First-principles data

C in Fd-3m, Si on C's site next to interstitial H, net spin 1 μB at charge 0 and 0 μB at charge -1, in a metastable form at charge 0
functional: HSE06 hybrid DFT
remark: the pair isn't bound at some charges; such energies were too low in their lab check
vertical photoluminescence energy for electron capture at charge 0: 1.60 eV
E_abs for electron photoemission to the conduction band from q = -1 (vertical): 2.37 eV
vertical emission energy for radiative capture of a hole by the defect in charge state -1: 2.93 eV
E_opt (vertical), hole photoionization to the valence band from charge 0: 3.69 eV

Ge(100)-2×1 saturated with one OH and one H per dimer (OH groups aligned on one side of the row), gain peak (mostly the rock of CH3 bonded to N; the lower in wavenumber of 2 such) in the infrared difference spectrum (after less before, reacting groups only, field normal to the surface, 20 cm-1 line width) of the step O-H* + Hf(NMe2)4 → O-Hf(NMe2)3* + HNMe2, slab model with a cell area of 1.3 nm²
functional: r2SCAN+rVV10
remark: not checked against measurements; the product may have lower forms
gain in integrated IR intensity per cell, taken as that of one line of matching height: 8.5 km/mol

the aqueous cleavage of the Si-O bond of SiF3-OTi(OH)3 (a cluster model of a silicate of Ti) by water, 3 further explicit waters, in pure water, associative path
functional: ωB97M-V/SMD//B3LYP-D4
remark: this method missed its lab check; the vibrations don't confirm a saddle; includes the metal's uptake of water; the metal may hold too few waters; forms with a further bridge, which can be much lower, were left out
G(TS3, Si-O breaking) − ΣG(isolated reactants) at 25 °C: 38.2 kJ mol⁻¹

the gas-phase protolysis Ru(CH2CHCH2)2(cod) + CH3OH → Ru(CH2CHCH2)(CH3O)(cod) + CH3CHCH2, cod: 1,5-cyclooctadiene
functional: transition-state theory with Eckart tunneling on PBE0-D3(BJ)//ωB97X-D3(BJ)
remark: the same calculation in ωB97M-V missed its lab check on rates
log10(k_∞/cm³ molecule⁻¹ s⁻¹) at 100 °C: -25.9
log10(k_∞/cm³ molecule⁻¹ s⁻¹) at 200 °C: -23.5
log10(k_∞/cm³ molecule⁻¹ s⁻¹) at 300 °C: -21.9
log10(k_∞/cm³ molecule⁻¹ s⁻¹) at 400 °C: -20.8

low-density amorphous InGaZnO4 (5.53 g/cm³), O atom (neighbours Zn at 1.96 Å (which has 4 O), Zn at 2.14 Å (4 O), In at 2.14 Å (6 O), In at 2.21 Å (3 O); 2.95 Å from the defect) at an O vacancy (charge 0; the missing O was bonded to 2 In and 1 Zn; nearest metals In at 1.6 Å, In at 1.9 Å, Zn at 3.4 Å, Zn at 3.4 Å and Zn at 3.5 Å)
functional: r2SCAN with a full core hole
remark: such values missed their lab check; a learned potential made the glass
O K-edge XANES onset shift (same atom, with defect minus without): 0.03 eV
O K-edge XANES centroid shift (same atom, with defect minus without): -0.26 eV

O_i near the SiO2/4H-SiC(11-20) interface, host a-SiO2, depth from interface 1: 0.0 Å, bonded neighbors: 3 Si at q = +2, 2 Si at q = -2
functional: r2SCAN meta-GGA
remark: one site in one model; one charge is only metastable; the defect moves or rebonds away from this site; the same calculation in HSE06 missed its lab check
E_t − E_v (0/-1), 4H-SiC: 2.78 eV

single H atom bound to the Ir(211) slab already carrying 1.6 C2H5C5H4 fragments per nm², periodic surface cell of 1.82 square nanometres
functional: RPBE//rev-vdW-DF2
remark: the same calculation in rev-vdW-DF2 missed its lab check on clean surfaces; the clean surface's cell may differ in width
adsorption energy difference from the bare surface (positive if weaker): 0.01 eV

Ti(CH3)Cl2* → Ti(CH3)Cl* + Cl* on N/Ti-terminated TiN(100)
functional: r2SCAN+rVV10//rev-vdW-DF2
remark: the same calculation in rev-vdW-DF2 missed its lab check
forward activation barrier from the adsorbed reactant: 0.92 eV

amorphous indium gallium zinc oxide with an atomic ratio of In:Ga:Zn = 2:1:2, O atom (neighbours In at 2.06 Å (which has 4 O), In at 2.10 Å (6 O), In at 2.23 Å (5 O); 2.81 Å from the defect) at interstitial H (charge -1; as H on metal; nearest metals Zn at 1.6 Å, In at 1.9 Å, Ga at 3.4 Å, Zn at 3.5 Å and Zn at 3.5 Å)
functional: r2SCAN ΔSCF
remark: not checked against measurements; a learned potential made the glass; usually not the lowest form at this charge; without the cell's charged background, about 0.2 eV higher per unit of positive charge
O 1s core-level shift (CLS) from the mean O binding energy in the pristine film: -0.81 eV

the transition state of the gas-phase protolysis GeCl3OCH3 + CH3OH → GeCl2(OCH3)2 + HCl, singlet path
functional: ωB97X-D3(BJ)
unsigned imaginary frequency ν_i: 194 1/cm
total Hirshfeld charge of the reactant 1 fragment: -0.18 e

OH-terminated α-cristobalite SiO2(101) with 4.9 single Si-OH groups per nm², band of the symmetric C-H stretch of CH3 bonded to O (one mode per cell) at the reacting site after the step O-HfCl3* + MeOH → O-HfCl2(OMe)* + HCl (earlier: HfCl4 binds at O-H and loses Cl as HCl), slab model with a cell area of 1.6 nm²
functional: DFT (PBEsol)
remark: not checked against measurements; the product may have lower forms
infrared intensity per cell for polarization perpendicular to the surface: 3.4 km/mol

HfO2 on In3GaZn2O8 (both amorphous), Hf atom (bonded to 6 O at 1.98 to 2.30 Å; 3.4 Å from the defect's centre; at the interface) at an O vacancy with added 2 H (charge +4; 0.7 Å into the amorphous HfO2 from the interface) in a stack
functional: HSE06 hybrid DFT
remark: one small model of the interface; includes a wider rearrangement of the stack; the passivant doesn't stay bonded at the defect
IAO partial charge on Hf in the ground state: 1.58 e

sinoite (disilicon dinitride oxide), Ni(Si), charge 0, spin 2, about C1 symmetry, nucleus: O with 1 Si at 1.60 Å and 1 Ni at 1.77 Å, 1.77 Å from the atom with the most spin
functional: DD-PBE0 on HSE06 geometries
a_iso(¹⁷O): -19.7 MHz
¹⁷O dipolar hyperfine coupling T (A∥ = a_iso + 2T): -3.83 MHz
nuclear quadrupole coupling constant of ¹⁷O: -3.94 MHz
Voronoi spin population of the atom: 0.204 electrons

WCl5 adsorbed on the clean Ti(0001) surface, adsorbed as the whole molecule, 0.84 per square nanometre
functional: vdW-DF2
remark: the same calculation in r2SCAN+rVV10 missed its lab check; at best metastable, as a reacted form is lower in r2SCAN+rVV10
binding energy to the surface (negative if bound): -6.70 eV

interstitial hydrogen in amorphous tin zinc oxide (Sn:Zn = 2:1)
functional: HISS
remark: a learned potential made the glass; not checked against measurements
RMS deviation of the transition level E(+1/-1) from its site average (only the hydride considered at q = -1): 0.24 eV

AlAs(110) clean surface, neutral Si atom on Al's site, 1.36 nm² simulation cell
functional: r2SCAN+rVV10
Bader atomic charge of Si in layer 1: 0.83 e
Bader charge of Si in the second atomic layer: 1.20 e
Bader charge of the Si atom in the third atomic layer: 1.19 e
Bader charge of Si in layer 4: 1.22 e
q_Bader(Si), sixth atomic layer: 1.20 e

amorphous indium gallium zinc oxide with an atomic ratio of In:Ga:Zn = 10:1:1, In atom (with a share of the trapped electrons; neighbours O at 2.17, 2.20, 2.25 and 2.27 Å; nearest metal In at 2.98 Å; 1.91 Å from the defect) at an O vacancy holding one H (charge -1; as H on metal; the missing O was bonded to 4 In; nearest metals In at 1.7 Å, In at 1.9 Å, In at 2.6 Å, In at 2.6 Å and In at 4.0 Å)
functional: HSE06 on r2SCAN geometries
remark: such values missed their lab check, which had only other elements; a learned potential made the glass; it may ionize in a larger cell; metals trap two of the electrons, and in HSE06 such forms are almost never as stable as charge +1
indium-115 quadrupolar coupling C_Q: 135 MHz
quadrupolar asymmetry: 0.45

galena (lead sulfide), Ru(Pb)
functional: HSE06 hybrid DFT
remark: this method missed its lab check on levels
ZPL energy for hole capture by the 0 charge state: 0.49 eV
lattice reorganization energy λ (h⁺ capture, initial q = 0): 0.21 eV
average phonon energy for hole capture in charge state 0: 23 meV
lower limit on the Huang–Rhys factor for hole capture by a center of charge 0: 9.1
classical barrier height E_b for nonradiative h⁺ capture at q = 0: 0.09 eV
emission peak energy for radiative hole capture in charge state 0: 0.28 eV

CoSi2(111) with Si–Co–Si trilayer termination and 3.6 I atoms nm⁻² adsorbed on the initially clean surface, in-plane supercell area: 1.10 nm2
functional: r2SCAN+rVV10
initial mean Bader charge of surface Si later bonded to 1 added I: 0.41 e
average Bader charge on surface Si atoms with 1 added I, after surface modification: 0.59 e
initial mean bond distance to back-bonded Co neighbors, intact bonds, for surface Si that takes up 1 added I: 2.264 Å
post-modification average Si–Co back-bond distance (unbroken bonds) at surface Si sites with 1 added I: 2.263 Å

indium zinc oxide (amorphous, 1 In per 2 Zn), O atom (bonded to 4 In; 2.75 Å from the defect) at interstitial H (charge -1; as a hydroxyl; nearest metals Zn at 2.3 Å, Zn at 2.5 Å, In at 2.6 Å, In at 2.6 Å and In at 2.8 Å)
functional: HSE06 on r2SCAN geometries
remark: such values missed their lab check; a learned potential made the glass; it may ionize in a larger cell; metals trap two of the electrons, and in HSE06 such forms are almost never as stable as charge +1; includes a lasting rearrangement of the glass; the sign means little, as η is near 1
nuclear quadrupole coupling constant C_Q of ¹⁷O: -1.27 MHz

silver cluster (n = 2) on a monolayer MoSe2 support, not reacted with the substrate
functional: r2SCAN+rVV10
remark: this method missed its lab check
energy change on going from the flat-lying to the heaped or upright form: 0.12 eV

Ge4SeS3 in P-1, I(Se), ordered alloy, at the chemical-potential limit that minimizes the defect formation energy, μ_I = -1.06 eV and μ_Se = -0.48 eV referenced to the elements
functional: r2SCAN+rVV10 with HSE06 band edges
remark: not checked against measurements
formation energy at the VBM for charge state +1: 0.86 eV
defect formation energy E^f for a mid-gap Fermi level: 1.67 eV

4H-SiC(0001), with one H on each top Si atom, surface Si atom (bonded to 3 C, and to F of the adsorbate; 0.1 Å below the adsorbate-free surface's top heavy atom) beside reacted F2 (split into F (on Si) and HF (with H from the slab, with no bond to the surface)), coverage 1.02 per nm²
functional: HSE06 ΔSCF on r2SCAN+rVV10 geometries
remark: other products may be lower
binding energy E_b of the silicon 2p3/2 level with respect to the vacuum level of the surface without adsorbates (calibrated to one measured line): 106.47 eV
XPS chemical shift of Si 2p3/2 from the substrate component: 0.83 eV

reaction [Mg(C6H5O7)(H2O)3]⁻(aq) ⇌ [Mg(C6H5O7)(OH)(H2O)2]²⁻(aq) + H⁺(aq), ligand, in any protonation state: citrate
functional: PBE0-D3(BJ)/SMD//B3LYP-D4 with 12 explicit outer waters
remark: the same calculation in ωB97M-V/SMD missed its lab check; the method's mean absolute error on like measurements is 2.2 log units
negative base-10 logarithm of the acid dissociation constant at 25 °C: 12.5